First-principles data

| formula | system | method | remark | binding energy versus interstitial H 4.7 Å into amorphous InGaZnO₄, positive if bound, n-type limit with EF at the a-InGaZnO₄ CBM [eV] |
|---|---|---|---|---|
| a Ga vacancy with added H near the interface of amorphous Al2O3 on amorphous InGaZnO4 | 2.2 Å into the amorphous InGaZnO4 from interface 1 | DFT-HSE06 | one site in one model; an unsure charge correction; the passivant doesn't stay bonded at the defect; includes a wider rearrangement of the stack; its depth differs with its charge; not checked against measurements | 0.51 |